{"formula": "K2ThSb2", "sg": "P-3m1", "xc": "r2SCAN+D3(BJ)-ATM+SOC", "harmonic average of the effective mass of holes over crystal directions [mₑ]": 0.449}
{"formula": "InTaO4", "sg": "Cmmm", "case": "under +3% shear between [010] and [100]", "xc": "HISS", "calculated bandgap energy [eV]": 5.0}
{"formula": "AlSnCu", "sg": "Ima2", "xc": "PET-OMat-S (machine-learned potential)", "aggregate shear-wave velocity VS [km/s]": 1.942, "Debye temperature from elastic wave velocities [K]": 247.0}
{"formula": "cubic TiAl3", "case": "uniaxial [110] strain of +1%", "xc": "vdW-DF3-opt1", "volume per atom [A^3/atom]": 15}
{"formula": "VTa2Nb2", "sg": "C2/m", "xc": "optB88-vdW", "average DOS within approximately ±0.2 eV of the Fermi level [states/eV per atom]": 1.569}
{"formula": "Rh2Al2Sn", "sg": "P-3m1", "xc": "PET-OMat-S (machine-learned potential)", "volume per atom [A^3/atom]": 17}
{"formula": "Li2MgBr4", "sg": "Cmmm", "case": "+0.75% shear strain between [100] and [001]", "xc": "LAK", "strain-induced change in total energy [meV atom⁻¹]": 0.042, "shear stress [GPa]": 0.075}
{"formula": "MnFeZn4", "sg": "P4/mmm", "case": "-0.8% uniaxial strain along [100]", "xc": "vdW-DF", "average DOS within approximately ±0.2 eV of the Fermi level [states/eV per atom]": 0.545, "spin polarisation of the electronic states near the Fermi level [%]": -28.79, "largest single-site spin moment (m_max) [μB]": 3.077}